Computed values

Formula & Method & Remark & E$_{th}$ (thermochemical, 0 K) [eV] \\
\hline
gas-phase DEA reaction NClBr + e⁻ → NBr + Cl⁻ & r2SCAN-D4//ωB97X-D3(BJ) & not checked against measurements & -1.45 \\
the gas-phase dissociative electron attachment e⁻ + SiFI3 → SiI3⁻ + F & B2GP-PLYP-D3(BJ)//ωB97X-D3(BJ) & not checked against measurements & 2.89 \\
the gas-phase dissociative ionization e⁻ + TiCpH3 → TiH3 + Cp⁺ + 2 e⁻ & r2SCAN-D4//ωB97X-D3(BJ) & not checked against measurements & 12.17 \\
gas-phase dissociative ionization e⁻ + SiMe2(NEt2) → SiMe(NEt2) + CH3⁺ + 2 e⁻ & ωB97M-V//ωB97X-D3(BJ) & not checked against measurements & 11.68 \\
B⁻ + CF$_{3}$ channel in DEA to B(CF$_{3}$) in the gas phase & PBE0-D3(BJ)//ωB97X-D3(BJ) & not checked against measurements & 2.73 \\
gas-phase dissociative ionization e⁻ + GeHMeCl2 → GeHMeCl⁺ + Cl + 2 e⁻ & ωB97M-V//ωB97X-D3(BJ) & not checked against measurements & 11.56 \\
the gas-phase dissociative electron attachment e⁻ + Ni(MeCp)(OH) → Ni(OH)⁻ + MeCp & B2GP-PLYP-D3(BJ)//ωB97X-D3(BJ) & not checked against measurements; a ground state's spin is unsure & 2.61 \\
gas-phase ion-pair production with cation rearrangement (e⁻ + GeCl$_{3}$(OCH$_{2}$CF$_{3}$) → GeCl$_{2}$(OCH$_{2}$CF$_{3}$)⁺ + Cl⁻ + e⁻) & ωB97M-V//ωB97X-D3(BJ) & not checked against measurements & 8.16 \\